4H-SiC (space group P63mc), O on C's site next to interstitial O, in its lowest form at each charge by HSE06 (remark: its two charges lie on unlike sites or axes; not checked against measurements) => (+2/0) charge transition level above the VBM at -1.5% hydrostatic volume change 0.453 eV, (+2/0) charge transition level above the VBM at +1.5% hydrostatic volume change 0.430 eV, (+2/0) charge transition level above the VBM at -2% biaxial strain in the (001) plane 0.190 eV, (+2/0) charge transition level above the VBM at +2% biaxial strain in the (001) plane 0.519 eV, CTL (+2/0) from the valence band edge at -1% strain, [100] uniaxial loading, most favourable orientation 0.394 eV, CTL (+2/0) from the valence band edge at +1% strain, [100] uniaxial loading, most favourable orientation 0.466 eV
orthorhombic HfO2 (hafnium dioxide) (space group Pca2_1, no. 29), N–Al complex (NO–AlHf), ground-state configuration in each charge state by HSE06 (remark: the supercell may bias an open shell's anisotropy; not checked against measurements) => (+1/-1) charge transition level above the VBM at -1.5% hydrostatic volume change 2.391 eV, (+1/-1) charge transition level above the VBM at +1.5% hydrostatic volume change 2.440 eV, (+1/-1) charge transition level above the VBM at -2% biaxial strain in the (001) plane 2.348 eV, (+1/-1) charge transition level above the VBM at +2% biaxial strain in the (001) plane 2.455 eV, (+1/-1) charge transition level above the VBM at -1% strain under uniaxial stress along [100] 2.412 eV, (+1/-1) charge transition level above the VBM at +1% strain under uniaxial stress along [100] 2.414 eV
alpha-Al2O3 (space group R-3c), bismuth incorporated on the aluminum sublattice, in its lowest form at each charge by HSE06 (remark: the supercell may bias an open shell's anisotropy; not checked against measurements) => (+2/+1) charge transition level above the VBM at -1.5% hydrostatic volume change 2.566 eV, (+2/+1) charge transition level above the VBM at +1.5% hydrostatic volume change 2.508 eV, (+2/+1) charge transition level above the VBM at -2% biaxial strain in the (001) plane 2.661 eV, (+2/+1) charge transition level above the VBM at +2% biaxial strain in the (001) plane 2.215 eV, (+2/+1) charge transition level above the VBM at -1% strain under uniaxial stress along [100] 2.556 eV, (+2/+1) charge transition level above the VBM at +1% strain under uniaxial stress along [100] 2.479 eV
quartz (silicon dioxide) (space group P3_221, no. 154), C–B complex (CSi–BSi), ground-state configuration in each charge state by HSE06 (remark: the pair may not be bound; the supercell may bias an open shell's anisotropy; its two charges lie on unlike sites or axes; not checked against measurements) => (0/-1) charge transition level above the VBM at -1.5% hydrostatic volume change 3.227 eV, (0/-1) charge transition level above the VBM at +1.5% hydrostatic volume change 3.482 eV, (0/-1) charge transition level above the VBM at -2% biaxial strain in the (001) plane 3.154 eV, (0/-1) charge transition level above the VBM at +2% biaxial strain in the (001) plane 3.576 eV, CTL (0/-1) from the valence band edge at -1% strain, [100] uniaxial loading, most favourable orientation 3.318 eV, CTL (0/-1) from the valence band edge at +1% strain, [100] uniaxial loading, most favourable orientation 3.420 eV
rutile stannic oxide (space group P4_2/mnm, no. 136), C incorporated on the O sublattice (CO), ground-state configuration in each charge state by HSE06 (remark: the supercell may bias an open shell's anisotropy; not checked against measurements) => (+2/-1) charge transition level above the VBM at -1.5% hydrostatic volume change 2.528 eV, (+2/-1) charge transition level above the VBM at +1.5% hydrostatic volume change 2.502 eV, (+2/-1) charge transition level above the VBM at -2% biaxial strain in the (001) plane 2.628 eV, (+2/-1) charge transition level above the VBM at +2% biaxial strain in the (001) plane 2.442 eV, CTL (+2/-1) from the valence band edge at -1% strain, [100] uniaxial loading, most favourable orientation 2.535 eV, CTL (+2/-1) from the valence band edge at +1% strain, [100] uniaxial loading, most favourable orientation 2.516 eV
C-type yttrium(III) oxide, F incorporated on the O sublattice (FO), ground-state configuration in each charge state by HSE06 (remark: not checked against measurements) => (+1/-1) charge transition level above the VBM at -1.5% hydrostatic volume change 5.135 eV, (+1/-1) charge transition level above the VBM at +1.5% hydrostatic volume change 5.064 eV, thermodynamic transition level +1/-1 above the valence band edge for -2% biaxial strain on (001), in the most stable defect orientation 5.126 eV, thermodynamic transition level +1/-1 above the valence band edge for +2% biaxial strain on (001), in the most stable defect orientation 5.000 eV, CTL (+1/-1) from the valence band edge at -1% strain, [110] uniaxial loading, most favourable orientation 5.105 eV, CTL (+1/-1) from the valence band edge at +1% strain, [110] uniaxial loading, most favourable orientation 5.081 eV
monoclinic HfZrO4 (hafnium zirconate) (space group Pc, no. 7), vacancy–N complex (VO–NO), ordered alloy, ground-state structure in each charge state by HSE06 (remark: the supercell may bias an open shell's anisotropy; its two charges lie on unlike sites or axes; not checked against measurements) => (+1/0) charge transition level above the VBM at -1.5% hydrostatic volume change 4.007 eV, (+1/0) charge transition level above the VBM at +1.5% hydrostatic volume change 4.052 eV, (+1/0) charge transition level above the VBM at -2% biaxial strain in the (001) plane 4.007 eV, (+1/0) charge transition level above the VBM at -1% strain under uniaxial stress along [100] 4.019 eV, (+1/0) charge transition level above the VBM at +1% strain under uniaxial stress along [100] 4.040 eV
C (space group Fd-3m), Ag on C's site, in its lowest form at each charge by HSE06 (remark: the spin is unsure) => (0/-1) charge transition level above the VBM at -1.5% hydrostatic volume change 3.392 eV, (0/-1) charge transition level above the VBM at +1.5% hydrostatic volume change 3.348 eV, thermodynamic transition level 0/-1 above the valence band edge for -2% biaxial strain on (001), in the most stable defect orientation 3.082 eV, thermodynamic transition level 0/-1 above the valence band edge for +2% biaxial strain on (001), in the most stable defect orientation 2.943 eV, CTL (0/-1) from the valence band edge at -1% strain, [110] uniaxial loading, most favourable orientation 3.283 eV
wurtzite aluminium nitride (space group P6_3mc, no. 186), Hf incorporated on the Al sublattice (HfAl), ground-state configuration in each charge state by HSE06 (remark: not checked against measurements) => (+1/0) charge transition level above the VBM at -1.5% hydrostatic volume change 4.958 eV, (+1/0) charge transition level above the VBM at +1.5% hydrostatic volume change 4.894 eV, (+1/0) charge transition level above the VBM at -2% biaxial strain in the (001) plane 5.087 eV, (+1/0) charge transition level above the VBM at +2% biaxial strain in the (001) plane 4.739 eV, CTL (+1/0) from the valence band edge at -1% strain, [100] uniaxial loading, most favourable orientation 4.953 eV, CTL (+1/0) from the valence band edge at +1% strain, [100] uniaxial loading, most favourable orientation 4.888 eV
hexagonal germanium oxide, Al incorporated on the Ge sublattice (AlGe), ground-state configuration in each charge state by HSE06 (remark: the supercell may bias an open shell's anisotropy; not checked against measurements) => (0/-1) charge transition level above the VBM at -1.5% hydrostatic volume change 1.461 eV, (0/-1) charge transition level above the VBM at +1.5% hydrostatic volume change 1.456 eV, (0/-1) charge transition level above the VBM at -2% biaxial strain in the (001) plane 1.450 eV, (0/-1) charge transition level above the VBM at +2% biaxial strain in the (001) plane 1.442 eV, CTL (0/-1) from the valence band edge at -1% strain, [100] uniaxial loading, most favourable orientation 1.464 eV, CTL (0/-1) from the valence band edge at +1% strain, [100] uniaxial loading, most favourable orientation 1.458 eV
beta-Ga2O3 (space group C2/m), Ge on Ga's site next to interstitial O, in its lowest form at each charge by HSE06 (remark: its two charges lie on unlike sites or axes; not checked against measurements) => (+1/-1) charge transition level above the VBM at -1.5% hydrostatic volume change 2.709 eV, (+1/-1) charge transition level above the VBM at +1.5% hydrostatic volume change 2.647 eV, (+1/-1) charge transition level above the VBM at +2% biaxial strain in the (001) plane 2.527 eV, (+1/-1) charge transition level above the VBM at -1% strain under uniaxial stress along [100] 2.693 eV, (+1/-1) charge transition level above the VBM at +1% strain under uniaxial stress along [100] 2.664 eV
diamond cubic elemental silicon, Nb interstitial (Nb_i), ground-state configuration in each charge state by HSE06 (remark: the spin is unsure) => (+1/0) charge transition level above the VBM at -1.5% hydrostatic volume change 0.560 eV, (+1/0) charge transition level above the VBM at +1.5% hydrostatic volume change 0.606 eV, thermodynamic transition level +1/0 above the valence band edge for -2% biaxial strain on (001), in the most stable defect orientation 0.451 eV, thermodynamic transition level +1/0 above the valence band edge for +2% biaxial strain on (001), in the most stable defect orientation 0.457 eV, CTL (+1/0) from the valence band edge at -1% strain, [110] uniaxial loading, most favourable orientation 0.496 eV, CTL (+1/0) from the valence band edge at +1% strain, [110] uniaxial loading, most favourable orientation 0.547 eV
zinc-blende SiGe (space group F-43m, no. 216), C interstitial (C_i), ordered alloy, ground-state structure in each charge state by HSE06 (remark: not checked against measurements) => (+1/0) charge transition level above the VBM at -1.5% hydrostatic volume change 0.233 eV, (+1/0) charge transition level above the VBM at +1.5% hydrostatic volume change 0.257 eV, thermodynamic transition level +1/0 above the valence band edge for -2% biaxial strain on (001), in the most stable defect orientation 0.085 eV, thermodynamic transition level +1/0 above the valence band edge for +2% biaxial strain on (001), in the most stable defect orientation 0.029 eV, CTL (+1/0) from the valence band edge at -1% strain, [110] uniaxial loading, most favourable orientation 0.165 eV, CTL (+1/0) from the valence band edge at +1% strain, [110] uniaxial loading, most favourable orientation 0.201 eV
cubic calcium difluoride, vacant F site (VF), ground-state configuration in each charge state by HSE06 (remark: the supercell may bias an open shell's anisotropy; not checked against measurements) => (0/-1) charge transition level above the VBM at -1.5% hydrostatic volume change 8.557 eV, (0/-1) charge transition level above the VBM at +1.5% hydrostatic volume change 8.424 eV, (0/-1) charge transition level above the VBM at -2% biaxial strain in the (001) plane 8.558 eV, (0/-1) charge transition level above the VBM at +2% biaxial strain in the (001) plane 8.247 eV, (0/-1) charge transition level above the VBM at -1% strain under uniaxial stress along [110] 8.502 eV, (0/-1) charge transition level above the VBM at +1% strain under uniaxial stress along [110] 8.459 eV
wurtzite GaN (space group P63mc), interstitial N, in its lowest form at each charge by HSE06 (remark: not checked against measurements) => (+1/0) charge transition level above the VBM at -1.5% hydrostatic volume change 1.961 eV, (+1/0) charge transition level above the VBM at +1.5% hydrostatic volume change 1.992 eV, (+1/0) charge transition level above the VBM at -2% biaxial strain in the (001) plane 1.953 eV, (+1/0) charge transition level above the VBM at +2% biaxial strain in the (001) plane 1.831 eV, CTL (+1/0) from the valence band edge at -1% strain, [100] uniaxial loading, most favourable orientation 1.920 eV, CTL (+1/0) from the valence band edge at +1% strain, [100] uniaxial loading, most favourable orientation 1.924 eV
monoclinic InGaZnO4 (indium gallium zinc oxide) (space group P2/m, no. 10), Zn–Sn complex (ZnGa–SnGa), cation-ordered cell, minimum-energy defect configuration for every charge state by HSE06 (remark: the supercell may bias an open shell's anisotropy; not checked against measurements) => (+1/0) charge transition level above the VBM at -1.5% hydrostatic volume change 0.168 eV, (+1/0) charge transition level above the VBM at +1.5% hydrostatic volume change 0.273 eV, (+1/0) charge transition level above the VBM at -2% biaxial strain in the (001) plane 0.287 eV, (+1/0) charge transition level above the VBM at +2% biaxial strain in the (001) plane 0.153 eV, (+1/0) charge transition level above the VBM at -1% strain under uniaxial stress along [100] 0.228 eV, (+1/0) charge transition level above the VBM at +1% strain under uniaxial stress along [100] 0.213 eV
wurtzite zinc(II) oxide, Li–Cu complex (LiZn–CuZn), ground-state configuration in each charge state by HSE06 (remark: not checked against measurements) => (0/-1) charge transition level above the VBM at -1.5% hydrostatic volume change 0.696 eV, (0/-1) charge transition level above the VBM at +1.5% hydrostatic volume change 0.700 eV, (0/-1) charge transition level above the VBM at -2% biaxial strain in the (001) plane 0.690 eV, (0/-1) charge transition level above the VBM at +2% biaxial strain in the (001) plane 0.711 eV, CTL (0/-1) from the valence band edge at -1% strain, [100] uniaxial loading, most favourable orientation 0.693 eV, CTL (0/-1) from the valence band edge at +1% strain, [100] uniaxial loading, most favourable orientation 0.693 eV
hexagonal lanthanum(III) oxide, O–O complex (O_i–O_i), ground-state configuration in each charge state by HSE06 (remark: not checked against measurements) => (-2/-4) charge transition level above the VBM at -1.5% hydrostatic volume change 2.098 eV, (-2/-4) charge transition level above the VBM at +1.5% hydrostatic volume change 2.007 eV, (-2/-4) charge transition level above the VBM at -2% biaxial strain in the (001) plane 2.047 eV, (-2/-4) charge transition level above the VBM at +2% biaxial strain in the (001) plane 1.942 eV, CTL (-2/-4) from the valence band edge at -1% strain, [100] uniaxial loading, most favourable orientation 1.991 eV, CTL (-2/-4) from the valence band edge at +1% strain, [100] uniaxial loading, most favourable orientation 2.023 eV
bixbyite In2O3 (space group Ia-3), Ir on In's site, in its lowest form at each charge by HSE06 (remark: the supercell may bias an open shell's anisotropy; not checked against measurements) => (+1/0) charge transition level above the VBM at -1.5% hydrostatic volume change 2.130 eV, (+1/0) charge transition level above the VBM at +1.5% hydrostatic volume change 2.135 eV, thermodynamic transition level +1/0 above the valence band edge for -2% biaxial strain on (001), in the most stable defect orientation 2.129 eV, thermodynamic transition level +1/0 above the valence band edge for +2% biaxial strain on (001), in the most stable defect orientation 2.128 eV, CTL (+1/0) from the valence band edge at -1% strain, [110] uniaxial loading, most favourable orientation 2.126 eV, CTL (+1/0) from the valence band edge at +1% strain, [110] uniaxial loading, most favourable orientation 2.126 eV